First-principles data

Crystal, System, Functional, Remark, "Gibbs free energy rise ΔG (25 °C, between the two barrier-defining points of ωB97M-V) [kJ/mol]"
aqueous cleavage of the Si-O bond of Si(OH)3-OSO2OH (a cluster model of SiO2 in sulfuric acid) by OH⁻ with N(CH3)4⁺, "3 further explicit waters, etchant at 1 mol/L, its parts already together, associative path", B3LYP-D4/C-PCM, "this method missed its lab check; rough, as its top isn't a saddle", 56.3
"aqueous cleavage of the Si-H bond of Si-H at a corner of a ten-atom cage cut from silicon and capped with H, as on a (111) face (a cluster model of silicon) by HF with H3O⁺", "3 further explicit waters, etchant at 1 mol/L, its parts already together, direct path with no adduct", B3LYP-D4/C-PCM, this method missed its lab check, 160.8
the aqueous cleavage of the Si-O bond of Si(OSiH3)3-OH (a cluster model of SiO2) by water (helped by acetic acid), "3 further explicit waters, etchant at 1 mol/L, associative path", B3LYP-D4/C-PCM, this method missed its lab check, 73.7
oxidative attack of aqueous HO2⁻ on the Si–Ge bond of the SiH2(GeH3)–GeH3 cluster model of SiGe, "2 further explicit waters, etchant at 1 mol/L, multistep oxidation", B3LYP-D4/C-PCM, this method missed its lab check; ωB97M-V's barriers for Ge and SiGe are far above those from measured etch rates, 59.6
aqueous-phase H2O2/HF oxidation of the Si–Si bond in a Si(SiH3)3-SiH3 cluster representing silicon, "3 further explicit waters, etchant at 1 mol/L, its parts already together, multistep oxidation", B3LYP-D4/C-PCM, this method missed its lab check, 129.3